Computed values

## O<sub>4</sub>Zn<sub>5</sub> (Cm, no. 8)
r²SCAN results
volume: 12.3 Å³ per atom

## AlMo<sub>2</sub>N<sub>5</sub> (P3m1, no. 156)
r²SCAN results
volume: 9.7 Å³ per atom

## Ge<sub>8</sub>Li<sub>19</sub>RhSc<sub>4</sub> (F-43m, no. 216), no spin
r²SCAN results
volume: 15.2 Å³ per atom

## Ca<sub>3</sub>Sc (P-3, no. 147)
r²SCAN results
volume: 38.3 Å³ per atom